First-principles data

At the PET-OMAD-S (machine-learned potential) level, Hg<sub>3</sub>SbS<sub>4</sub> (P-43m, cubic) shows a lowest ω<sub>opt</sub>(Γ) (< 0 if imaginary) of -37.49 cm-1.
According to r²SCAN+rVV10, BaSrLaRuO6 (R3) (+3% uniaxial strain along [11-20], other dimensions held) (remark: not the ground state) has a maximum site-projected spin moment of 1.810 Bohr magnetons.
According to SCAN+rVV10, WMo<sub>2</sub>Se<sub>2</sub>Te<sub>4</sub> (P3m1, trigonal) (biaxial ε<sub>∥</sub> = +1%, (0001) plane) has an average in-plane normal stress (+ tensile, − compressive) of 1.687 GPa.
At the PET-OMAD-S (machine-learned potential) level, Mg<sub>2</sub>SnGeAs<sub>4</sub> (I-4, tetragonal) shows an average volume per atom of 26 Å3/atom.
At the mBEEF level, W<sub>3</sub>Mo<sub>3</sub>SnGe (R3, rhombohedral) shows a density of electronic states g(E) within roughly 0.2 eV on either side of the Fermi level of 0.481 states/eV per atom.
At the DFT-PBEsol level, ordered Mg<sub>0.75</sub>Cd<sub>0.25</sub>O (Cmmm, orthorhombic) (at a pressure of 15 GPa) (remark: without LO-TO splitting) shows a highest optical phonon frequency at Γ of 634 cm-1.
According to Stillinger-Weber (force field), CdHg3Te2Se2 (C2) has a Voigt–Reuss–Hill shear modulus of 18.10 GPa, a VRH Young's modulus of 48.09 GPa, a highest phonon frequency at q = 0 for the cell used in the calculation of 226.9 cm-1, a mixing energy relative to CdHg<sub>3</sub>Se<sub>4</sub> and CdHg<sub>3</sub>Te<sub>4</sub> in the I-42m structure of 5.941 meV/atom, a Voigt-Reuss-Hill Poisson ratio ν<sub>VRH</sub> of 0.329 and a longitudinal wave velocity of the polycrystalline aggregate of 3.054 km s⁻¹.
At the GW (G0W0 from r²SCAN) level, RbMgAsBrCl<sub>5</sub> (P1, triclinic) shows a computed energy gap of 5.5 eV.